Task: estimate the PBE+D4 result for CaCdAsI in Pmm2 (+3% uniaxial strain along [001]).
Answer: atomic volume 38 Å^3/atom

Q: What does optB88-vdW give for InGaS₂ in P3̄m1?
A: The atomic volume is 25 Å^3/atom.

Q: What does PBE give for In2GaSb3 in P-3m1?
A: The atomic volume is 27 Å^3/atom.

Task: estimate the optB88-vdW result for Na9Sn4 in Cmcm (remark: doubtful: it includes the strain energy of another functional's geometry).
Answer: formation enthalpy -0.2 eV per atom

Q: What does r2SCAN+D3(BJ) give for LaBiAl₂O₆ in P4₂/mcm (-2% biaxial strain in the (001) plane)?
A: The atomic volume is 10 Å^3/atom.

Task: estimate the PBE+D3(BJ) result for In₂BiF in P4/nmm.
Answer: atomic volume 25 Å^3/atom

Q: What does LDA give for NaMnVF₆ in P4₂nm (+0.5% biaxial strain in the (001) plane)?
A: The calculated band gap is 0.0 eV.

Task: estimate the GLLB-SC result for GeSiC₂ in P4̄m2 (-2.25% biaxial strain in the (001) plane, other dimensions held).
Answer: conduction-band effective mass 0.31 mₑ

Task: estimate the PET-OMAD-S (machine-learned potential) result for In₄Al₂P₅Sb in Pm (-3% uniaxial strain along [001]).
Answer: atomic volume 24 Å^3/atom

Task: estimate the rev-vdW-DF2 result for VPtS₄ in P3̄m1.
Answer: density of electronic states g(E) within roughly 0.2 eV on either side of the Fermi level 0.355 states/eV per atom, spin polarization ratio near the Fermi energy 68.42 % and max. atomic spin moment m_s 1.116 μ_B

Q: What does r²SCAN give for MgCdAlGa₃O₈ in R3m?
A: The calculated band gap is 3.2 eV.

Task: estimate the PBE+U result for CuAlSn2O6 in R3 (remark: doubtful).
Answer: density of electronic states g(E) within roughly 0.2 eV on either side of the Fermi level 0.056 states/eV per atom